HfSnPtS6 [P3m1] by rVV10 -> mean electron effective mass 0.52 m_e
tetragonal RhPt3 [I4/mmm] by GGA-PBEsol -> density of states within about 0.2 eV of the Fermi level 1.841 states/eV per atom, mean Fermi velocity 3.604 10⁵ m/s, Drude plasma energy (mean over directions) 7.867 eV, Drude plasma energy (in the basal plane) 8.129 eV, Drude plasma energy (along c) 7.314 eV, resistivity times mean free path, ρλ (mean over directions) 3.611 10⁻¹⁶ Ω m²
BaZnBiH [P3m1] by HSE06 -> formation energy -0.68 eV/atom
MgCd3Te4 [Pmm2], +1.2% shear strain between [001] and [010] by rev-vdW-DF2 -> computed band gap 0.93 eV